[PBEsol] lanthanum copper germanide (LaCu2Ge2) (I4/mmm), r2SCAN lattice parameters and atomic positions: ⟨v_F⟩ = 7.78 ×10⁵ m/s
[HSE06 on r2SCAN geometries] a-In–Ga–Zn–O with cation ratio In:Ga:Zn = 4:1:1, O atom (bonded to 3 In; to 3 In and 1 Ga without the defect; 2.72 Å from the defect) at an O vacancy holding one H (charge -1; as H on metal; the missing O was bonded to 2 In and 2 Ga; nearest metals Ga at 1.8 Å, Ga at 2.2 Å, In at 2.3 Å, In at 2.3 Å and Ga at 3.4 Å) (remark: such values missed their lab check; a learned potential made the glass; the structure isn't a minimum in HSE06; it may ionize in a larger cell; metals trap two of the electrons, and in HSE06 such forms are almost never as stable as charge +1; the sign means little, as η is near 1): ¹⁷O C_Q = 3.23 MHz
[r2SCAN+rVV10] borophosphosilicate glass (BPSG) with 3 B and 2 P atoms per 14 Si atoms (Si28B6P4O75 cell), reaction P-O + H2 → P-H + H-O of one molecule with one P-O bond, one typical site, bond length 1.57 Å, attacked P bound to 4 O, leaving O bound to 1 P and 1 Si with a bond angle of 128°, in the transition state (remark: the glass is a bond-switching model; the highest of 2 saddles; the H passes by way of another atom; a higher saddle may lie on the way): net charge on the attacked P by Bader partitioning = 3.66 e, AIM charge on the departing oxygen atom = -1.59 e, net Bader charge on the reacting molecule's attacking H = -0.43 e, q_Bader(transferred H) = 0.46 e
[optB88-vdW//rev-vdW-DF2] MoO(EtCp) adsorbed on Mo(110) (remark: the same calculation in rev-vdW-DF2 missed its lab check): ΔE_f [Mo(s), CH4(g), H2O(g), H2(g) reference] = 3.74 eV
[PBEsol ΔSCF on r2SCAN geometries] 2H-MoS2 (P63/mmc), O on S's site next to O on S's site, 2H polytype, at the measured lattice, charge 0, atom: Mo with 2 O at 2.06 Å and 4 S at 2.40 Å, 2.1 Å from the defect (remark: such values missed their lab check, which had only other elements): Mo 3d BE shift vs. pristine crystal = 0.45 eV
[RPBE//rev-vdW-DF2] CH3CC adspecies on the Si termination of Mo5Si3(110) (remark: the same calculation in rev-vdW-DF2 missed its lab check): E_form using CH4 gas and H2 gas as references = 3.99 eV
[rev-vdW-DF2] a single W adatom on Si(100)-(2×1), with one OH and one H on each dimer, and every OH on the same side of the row, including any reaction with the surface (remark: the same calculation in r2SCAN+rVV10 missed its lab check; an atom lies within the surface; it reacts with the surface, and a lower structure may well be missing): adsorption energy relative to the isolated gas-phase atom (positive = exothermic) = 4.92 eV
[optB88-vdW//rev-vdW-DF2] the reaction CH3NH* → CH2NH* + H* on Co/Si-terminated CoSi2(110) (remark: the same calculation in rev-vdW-DF2 missed its lab check): reaction barrier measured from the adsorbed reactant = 1.07 eV
[rev-vdW-DF2] the reaction Ru(C2H5)* + O* → Ru(CH3CH)* + OH* on Ru(10-15): d(C–H) at the transition state for the bond being cleaved = 1.40 angstrom, r(H···O) of the newly forming bond in the transition structure = 1.25 angstrom, rigid-slab imaginary frequency at the first-order saddle point, given as a positive number = 1484 cm-1, net Bader charge on the adsorbate in the activated complex = -0.78 e, ZPE correction to E_a,fwd = -0.12 eV
[a collision-limit estimate on ωB97M(2)//PBE0-D3(BJ)] gas-phase reaction SbMe2(OiPr) → SbMe2 + OiPr (remark: not checked against measurements): log10 of the upper limit to the high-pressure-limit rate constant (s⁻¹) at 200 °C = -14.7, log10 of the upper limit to the high-pressure-limit rate constant (s⁻¹) at 300 °C = -8.7, log10 of the upper limit to the high-pressure-limit rate constant (s⁻¹) at 400 °C = -4.6
[TASK] interstitial H near the interface of Si3N4 on the polar faces of Al0.25Ga0.75N, 1.2 Å into the Al0.25Ga0.75N from interface 1, the metal face, (0001), of Al0.25Ga0.75N against Si3N4, bonded to 1 N at charge +1, bonded to 2 Al + 1 Ga at charge -1 (remark: one site in one model; its depth differs with its charge; the same calculation in HSE06 missed its lab check): defect transition level (+1/-1) above E_V of Al0.25Ga0.75N = 2.59 eV
[transition-state theory on r2SCAN+rVV10] amorphous SiO2 with 4.1 OH per nm², reaction O-H* + Ru(EtCp)2 → O-Ru(EtCp)* + EtCpH (Ru(EtCp)2 = bis(ethylcyclopentadienyl)ruthenium) at a full inhibitor layer of methanesulfonic acid (bound by MeSO3H + OH* → CH3SO3* + H2O; 3.4 per nm²), 1.45 nm² cell, gas at 10 Pa (remark: not checked against measurements; a spectator ligand has slipped on or left its metal; one patch of a glass that a learned potential made; the slab has a lower form; with estimated vibrations): k_B T² d ln k/dT for the reaction from the adsorbed state at 250 °C = 3.64 eV, lg(A/s⁻¹) for the forward reaction of the adsorbed reactant, T = 250 °C = 11.1, log10 of the rate constant from the adsorbed state in s⁻¹ at 250 °C = -24.0, log10 of the reverse rate constant in s⁻¹ at 250 °C = 12.7, log10 of the fraction of impinging molecules that react at 250 °C = -35.8
[RPBE] TiSi2 (Fddd), C54 structure, axes b < a < c, in tension along [110], other stresses relaxed: σ_true at 1% tensile strain = 2.60 GPa, σ_true at 2.5% tensile strain = 6.20 GPa, σ_true at 5% tensile strain = 11.3 GPa, σ_true at 7.5% tensile strain = 15.4 GPa, σ_true at 10% tensile strain = 18.3 GPa, σ_true at 12.5% tensile strain = 20.3 GPa
[HSE06] WO3 (P21/c), interstitial Zn: nearest-neighbour distance d_NN of Zn (neighbour: O), charge +2 = 2.06 angstrom, nearest-neighbour distance d_NN of Zn (neighbour: O), charge +1 = 2.05 angstrom
[HSE06 on r2SCAN geometries] amorphous In-Ga-Zn oxide (In:Ga:Zn = 1:2:1), In atom (neighbours O at 2.09, 2.14, 2.17, 2.18, 2.20 and 2.27 Å; nearest metal Zn at 3.03 Å; 4.89 Å from the defect) at an O vacancy (charge +1; the missing O was bonded to 1 In, 1 Ga and 1 Zn; nearest metals In at 1.9 Å, Zn at 2.0 Å, Ga at 2.7 Å, Zn at 3.4 Å and Ga at 3.5 Å) (remark: not checked against measurements; a learned potential made the glass; it may ionize in a larger cell; this method's Ga and In couplings were 30 to 70% too small in two measured radicals; the isotropic part lacks core polarization; this form is never the stable one in HSE06): a_iso(¹¹⁵In) = 88.0 MHz, ¹¹⁵In HFCC (smallest-magnitude principal component) = 86.0 MHz, middle eigenvalue of the In-115 hyperfine matrix (ordered by magnitude) = 86.0 MHz, largest-magnitude principal value of the ¹¹⁵In hyperfine tensor = 93.0 MHz
[HSE06 (partly with r2SCAN force constants) + T-matrix and Boltzmann transport] cubic diamond (C), Na_C, net charge: +1, unpaired electrons: 2, free-carrier scattering omitted (remark: the same calculation in r2SCAN missed its lab check on dopants that give free carriers; leaves out scattering by the defect's spin or reorientation; rough, as its spin state depends on the k-points): defect density required to reduce the lattice thermal conductivity by 10% at 300 K = 1.5e+18 per cm³, defect density required to reduce the lattice thermal conductivity by 50% at 300 K = 2.1e+19 per cm³
[one-shot HSE06 on r2SCAN+rVV10 orbitals and geometries] freestanding rutile-type TiO2 (P42/mnm) nanosheet with (101) faces and a thickness of 6 cation layers, (2×1) surface cell of 50 Å², 5 HF adsorbed per side (remark: not checked against measurements; some molecules are loosely bound and turn easily; sensitive to the arrangement of H): change in ionization potential relative to the bare film (from the bulk VBM, averaged over both surfaces) = 0.72 eV
[ωB97M-V//ωB97X-D3(BJ)] gaseous Ni(CH3)Cp (remark: the singlet is spin-contaminated, so the true gap may be twice this): singlet–triplet energy difference (singlet minus triplet) = 40.9 kJ/mol
[LC-ωPBE-D3(BJ)/SMD//B3LYP-D4] the aqueous cleavage of the Si-O bond of Si(OH)3-OSiH3 (a cluster model of SiO2) by water (helped by H3PO4), 3 further explicit waters, etchant at 1 mol/L, an alternative to the lowest path found, associative path (remark: this method missed its lab check): Gibbs free energy barrier at 25 °C (largest rise from the reactants or any preceding minimum) = 83.2 kJ/mol
[HSE06 ΔSCF on r2SCAN+rVV10 geometries] bare α-Al2O3 (0001) substrate, C atom (bonded to 3 H and Si; one of 3 alike) of intact adsorbed SiHMe3, adsorbed at a surface density of 0.73 × 10¹⁴ per cm² (remark: its lab check passed, but had no case like this; at best metastable, as a reacted form is lower): C 1s binding energy (referenced to the vacuum level of the adsorbate-free surface, calibrated to one measured line) = 289.63 eV
[PBEsol] TaGe2 (P6222), r2SCAN structure: G/A (ballistic) across (0001) = 0.396 ×10¹⁵ S/m², G/A (ballistic) across (10-10) = 0.434 ×10¹⁵ S/m², G/A (ballistic) across (11-20) = 0.449 ×10¹⁵ S/m², G/A (ballistic) across (10-11) = 0.441 ×10¹⁵ S/m²
[HISS] a-InGaZnO (In:Ga:Zn = 3:1:2) with one O atom replaced by N, at the oxygen site whose three bonds to indium measured 2.07, 2.13 and 2.15 Å before defect formation (remark: a learned potential made the glass; not checked against measurements, and a related check on crystals missed; a single hole may be bound too weakly; one site in one model; includes a lasting rearrangement of the glass): E_CBM - E(+1/0) = 1.26 eV, E(+1/0) - E_VBM = 1.96 eV
[a collision-limit estimate on ωB97M-V//PBE0-D3(BJ)] gas-phase reaction SnCl2(OH2) → SnCl2 + H2O (remark: not checked against measurements): log10 of the upper limit to the high-pressure-limit rate constant (s⁻¹) at 200 °C = 9.7, log10 of the upper limit to the high-pressure-limit rate constant (s⁻¹) at 300 °C = 10.9, log10 of the upper limit to the high-pressure-limit rate constant (s⁻¹) at 400 °C = 11.8
[binary-encounter-Bethe (BEB) theory on Hartree-Fock orbitals with an ωB97M-V threshold] gaseous La(iPr-fmd), name: (N,N'-diisopropylformamidinato)lanthanum (remark: not checked against measurements; Hartree-Fock's electronic state may differ from DFT's; a ground state's spin is unsure): total ionisation cross section σ_ion for 50 eV electrons = 28.5 Å², total ionisation cross section σ_ion for 70 eV electrons = 29.1 Å², total ionisation cross section σ_ion for 100 eV electrons = 27.6 Å², total ionisation cross section σ_ion for 200 eV electrons = 21.4 Å², total ionisation cross section σ_ion for 500 eV electrons = 12.3 Å², total ionisation cross section σ_ion for 1000 eV electrons = 7.43 Å²